compound, symmetry, system, functional, remark, surface energy [J/m²]
Ba2Ir2BGe2, C2/m, "(010) facet, 4.3-Å-thick slab", HSE, doubtful: it includes the strain energy of another functional's geometry, 1.0
NbRuP, Pnma, "(001) facet, 14.3-Å-thick slab", GGA-PBEsol, -, 3.0
BaIrIn2, R3m, "(11-20) facet, 9.3-Å-thick slab", HSEsol, doubtful: it includes the strain energy of another functional's geometry, 0.8
Co2Pt2Ni5, C2/m, "(100) facet, 10.2-Å-thick slab", WC, doubtful: it includes the strain energy of another functional's geometry, 3.1
MnCo4Ga5, P4/mmm, "(110) facet, 5.9-Å-thick slab", MACE-MPA-0 (machine-learned potential), -, 1.4
MoPd7, I4/mmm, "(100) surface, 9.7 Å film", vdW-DF3-opt2, doubtful: it includes the strain energy of another functional's geometry, 2.1
Y5RuCu4, P4/mmm, "(110) facet, 9.6-Å-thick slab", MACE-MPA-0 (machine-learned potential), -, 1.0
lacunar spinel V4GaSe8, F-43m, "(001) surface, 5.0 Å film", GGA-PBEsol, -, 0.4
MoNiP, Pnma, "(110) facet, 9.2-Å-thick slab", HSEsol, doubtful: it includes the strain energy of another functional's geometry, 2.3
Zr4RhGa, I422, "(100) facet, 6.6-Å-thick slab", HSE, doubtful: it includes the strain energy of another functional's geometry, 1.8
MgHg2ZnS4, R3m, "(11-20) facet, 6.0-Å-thick slab", HSE, -, 0.4
strontium hexafluorogermanate, Fm-3m, "(110) facet, 14.9-Å-thick slab", PET-MAD-S 1.6 (machine-learned potential), -, 0.6
AgAuTe, C2/m, "(001) facet, 22.2-Å-thick slab", GGA-PBEsol, -, 0.4
FrRb2TaTe4, I-42m, "(100) facet, 8.7-Å-thick slab", GGA-PBEsol, -, 0.2
MgZr2Mo, P4/mmm, "(110) surface, 4.8 Å film", GGA-PBEsol, -, 1.7
TiNb3CN3, R3m, "(11-20) facet, 6.2-Å-thick slab", PET-MAD-S 1.6 (machine-learned potential), -, 2.7
Mg2Zn3Se4Te, R3m, "(11-20) facet, 8.2-Å-thick slab", GGA-PBEsol, -, 0.3
MnCo4Ni4, I4/mmm, "(100) facet, 14.8-Å-thick slab", PET-OMat-S (machine-learned potential), -, 2.4
Ta4Nb3, R-3m, "(0001) facet, 13.2-Å-thick slab", HSE, doubtful: it includes the strain energy of another functional's geometry, 2.9
Ti4N5, I4/m, "(100) facet, 13.2-Å-thick slab", optB88-vdW, doubtful: it includes the strain energy of another functional's geometry, 1.7
Cu2Sn3, P63/mmc, "(0001) facet, 12.6-Å-thick slab", LDA, doubtful: it includes the strain energy of another functional's geometry, 0.9
MgHg2Zn2Te5, R3m, "(11-20) facet, 8.9-Å-thick slab", rev-vdW-DF2+U, doubtful: it includes the strain energy of another functional's geometry, 0.3
Pd4Cu5, I4/mmm, "(110) surface, 11.3 Å film", r2SCAN+rVV10, -, 2.0
MgNi2P2, I4/mmm, "(100) facet, 7.6-Å-thick slab", OFR2, doubtful: it includes the strain energy of another functional's geometry, 1.2